First-principles data

Compound; Symmetry; System; Theory; Remark; Calculated E_gap [eV]; observed
FeNaO2; Pna21; -; HSE06; -; 4.65; -
BrCuO2Sr2; R-3m; -; DD-r²SCANH with spin-orbit coupling; -; 5.23; -
BiGdPd6; Fm-3m; -; PBE; -; 0.00; -
Be12Cu5Y2; Cm; -; PBE; -; 0.00; -
BeN2Ti; P3m1; -; HSE06; -; 2.24; -
Ag5O12Re3; P1; no spin; r²SCAN; -; 2.61; -
K2MoO4; Fd-3m; -; HSE06; -; 6.14; -
AuCs5Sn4; Cc; -; HSE06; -; 1.35; -
AuOCl; R-3; -; HSE06; -; 2.43; -
M-type LuO4Ta; -; -; HSE06; -; 5.70; -
Sr2ZnSb2; Pmma; -; HSE06; -; 0.00; -
Ba3Lu2WO9; P-3m1; -; r²SCANh; -; 3.59; -
BaSi2-type Ge2Sr; -; -; r²SCAN+rVV10; -; 0.56; -
CuPt-type GaInP2; -; -; r²SCAN; -; 1.08; band gap = 1.85 eV (CuPt-ordered, 298 K, ordered alloy, smallest gap observed)
Cl4Pb; Pmmn; -; PBE; -; 2.21; -
Bi2NiTi4; I4/mcm; -; PBE; -; 0.00; -
BeO6V2; I4/mmm; -; r²SCAN; -; 2.99; -
Na4Sr2O(PO4)2; I4/mmm; -; HSE06; -; 5.36; -
TcP4; Pbca; -; r²SCAN; -; 1.00; -
AlGaGe2Te2; P-3m1; -; DD-RSH-CAM with spin-orbit coupling; -; 1.27; -
FeMoO4; I41md; -; r²SCAN+U; -; 1.23; -
Cs2O7PbTa2; R-3m; -; DD-r²SCANH with spin-orbit coupling; -; 6.31; -
Mo2ScSn6; C222; -; r²SCAN; -; 0.00; -
KPmF4; P4/mmm; -; HSE06; 4f levels left out; 8.91; -